Sc<sub>2</sub>BaS<sub>4</sub> in No. 63, at 300 K
functional: r2SCAN
frequency at 50% cumulative lattice thermal conductivity for 100 nm grains: 88 1/cm
frequency at 90% cumulative lattice thermal conductivity for 100 nm grains: 214 1/cm

Fe1 Nd3 O6 in Cmc2₁, at 300 K
functional: r2SCAN+U
frequency at 50% cumulative lattice thermal conductivity for 100 nm grains: 61 1/cm
frequency at 90% cumulative lattice thermal conductivity for 100 nm grains: 184 1/cm

iron dititanate in No. 63, at 600 K
functional: r2SCAN+U
frequency at 50% cumulative lattice thermal conductivity for 100 nm grains: 95 1/cm
frequency at 90% cumulative lattice thermal conductivity for 100 nm grains: 389 1/cm

BiVO(PO4) in P-1, at 600 K
functional: r2SCAN+U
frequency at 50% cumulative lattice thermal conductivity for 100 nm grains: 51 1/cm
frequency at 90% cumulative lattice thermal conductivity for 100 nm grains: 231 1/cm